Simulation summary

- trigonal Cu2MgS2 (P-3m1): r2SCAN bulk over shear modulus 2.21, longitudinal sound speed 5.61 km/s, transverse sound speed 2.98 km/s, mean sound speed 3.33 km/s, Debye temperature 398 K, minimum lattice thermal conductivity 1.0 W/(m K)
- rhombohedral La8SiBi3Te4 (R-3m): r2SCAN+rVV10 mean interband ε2 from 800 to 2500 nm 1.9